DFT results

formula; symmetry; system; functional; remark; result
Zr; P6₃/mmc; interstitial Zn diffusion; RPBE on r²SCAN geometries; "not checked against measurements; a lower path may be missing; activation energies built on it missed their lab check"; barrier to long-range 3D migration 0.28 eV
zincblende ZnS; -; interstitial Be diffusion, path: the lowest for long-range travel, charge +2; DD-r²SCAN; not checked against measurements; "migration energy barrier 1.39 eV; volume of migration, defined as +∂Em/∂p 1.3 Å3; dE_m/dε for in-plane biaxial strain, (001) plane (ε > 0 in tension, min. over orientations) -14 meV/%; strain derivative of the migration barrier for biaxial strain in the (001) plane (tensile positive), maximum over orientations 3 meV/%; (∂Em/∂ε)_min over orientations, uniaxial stress along [110], tension positive -27 meV/%; max. dE_m/dε over orientations (uniaxial stress ∥ [110], tensile ε > 0) 22 meV/%"
diffusion of the interstitial F in bulk tetragonal WSi2; -; -; RPBE; the same calculation in r2SCAN missed its lab check; activation energy for migration 0.27 eV
CoSi₂; Fm3̄m; Ir diffusion via vacancies, starting from Ir on Si's site and a vacancy of Si, whose lowest pair has Ir moved to Co's site; PBEsol on r²SCAN geometries; "not checked against measurements; an upper bound; a lower path may be missing; activation energies built on it missed their lab check"; "barrier to long-range 3D migration 2.09 eV; energy of the highest solute–vacancy exchange transition state above the lowest-energy solute–vacancy pair 0.89 eV"
Ta₂N; P3̄1m; interstitial Fe diffusion; RPBE on r²SCAN geometries; not checked against measurements; "migration barrier within the (001) plane 1.50 eV; upper limit on the migration energy for diffusion in all three dimensions 1.93 eV; dissolution energy of Fe at the rate-limiting saddle point (reference: bulk iron) 5.81 eV"
VN; P6̄m2; interstitial Re diffusion; r2SCAN; "not checked against measurements; a lower path may be missing"; "barrier to long-range 3D migration 2.36 eV; dissolution energy of Re at the rate-limiting saddle point (reference: bulk rhenium) 14.09 eV"
TaN; P6̄m2; Mn diffusion via vacancies, on N's site, paired with a vacancy of N; PBEsol on r²SCAN geometries; "not checked against measurements; activation energies built on it missed their lab check"; "migration barrier within the (001) plane 3.73 eV; energy of the highest solute–vacancy exchange transition state above the lowest-energy solute–vacancy pair 2.82 eV"
V₂N; P3̄1m; interstitial Na diffusion; r2SCAN; not checked against measurements; "migration barrier within the (001) plane 0.94 eV; barrier to long-range 3D migration 1.53 eV; dissolution energy of Na at the rate-limiting saddle point (reference: bulk sodium) 8.14 eV"
ZrN; Fm3̄m; Sc diffusion via vacancies, on Zr's site, paired with a vacancy of Zr; r2SCAN; "not checked against measurements; activation energies built on it missed their lab check"; "barrier to long-range 3D migration 4.43 eV; energy of the highest solute–vacancy exchange transition state above the lowest-energy solute–vacancy pair 3.80 eV"
Ta5N6; P63/mcm; Au migration by the interstitial mechanism; r2SCAN; "not checked against measurements; the ideal crystal is unstable in this method; may be a little too low, as the path may rely on the cell's periodic images"; "migration barrier within the (001) plane 3.65 eV; upper limit on the migration energy for diffusion in all three dimensions 6.34 eV; dissolution energy of Au at the rate-limiting saddle point (reference: bulk gold) 9.61 eV"
Ti₂CN; I4₁/amd; interstitial Nb diffusion, an ordered alloy; optB86b-vdW on r²SCAN geometries; not checked against measurements; "migration energy along [010] 1.77 eV; barrier to long-range 3D migration 2.39 eV; dissolution energy of Nb at the rate-limiting saddle point (reference: bulk niobium) 10.64 eV; E_int − E_min, with E_int for the true interstitial and E_min for the lowest-energy form, on a host site 1.26 eV; migration barrier for purely interstitial diffusion, without occupying a host lattice site 1.14 eV"
TiC; Fm-3m; Pd migration by the interstitial mechanism; PBEsol on r²SCAN geometries; not checked against measurements; "barrier to long-range 3D migration 3.11 eV; dissolution energy of Pd at the rate-limiting saddle point (reference: bulk palladium) 9.51 eV; E_int − E_min, with E_int for the true interstitial and E_min for the lowest-energy form, on a host site 3.02 eV; migration barrier for purely interstitial diffusion, without occupying a host lattice site 0.46 eV"
HfN; Fm3̄m; Ir diffusion via vacancies, on N's site, paired with a vacancy of N; PBEsol on r²SCAN geometries; "not checked against measurements; activation energies built on it missed their lab check"; "barrier to long-range 3D migration 3.43 eV; energy of the highest solute–vacancy exchange transition state above the lowest-energy solute–vacancy pair 2.84 eV"
TiAl3; I4/mmm; Mo migration by the vacancy mechanism, starting from Mo on Al's site and a vacancy of Al, whose lowest pair has Mo moved to Ti's site; RPBE on r²SCAN geometries; "not checked against measurements; a lower, disordered structure isn't counted; an upper bound; activation energies built on it missed their lab check"; "migration barrier within the (001) plane 1.64 eV; upper limit on the migration energy for diffusion in all three dimensions 2.00 eV; energy of the highest solute–vacancy exchange transition state above the lowest-energy solute–vacancy pair 1.33 eV"
Re; P6₃/mmc; Li diffusion via vacancies, on Re's site, paired with a vacancy of Re; r2SCAN; not checked against measurements; "barrier to long-range 3D migration 1.70 eV; energy of the highest solute–vacancy exchange transition state above the lowest-energy solute–vacancy pair 0.90 eV; solute–vacancy binding enthalpy at 0 K (positive when the pair is bound) 0.17 eV"
Ni₂Si; Pnma; In diffusion via vacancies, on Ni's site, paired with a vacancy of Ni, axes b < a < c; PBEsol on r²SCAN geometries; "not checked against measurements; activation energies built on it missed their lab check"; "migration energy along [100] 1.55 eV; upper limit of the migration energy within the (001) plane 1.55 eV; upper limit on the migration energy for diffusion in all three dimensions 1.68 eV; energy of the highest solute–vacancy exchange transition state above the lowest-energy solute–vacancy pair 1.03 eV"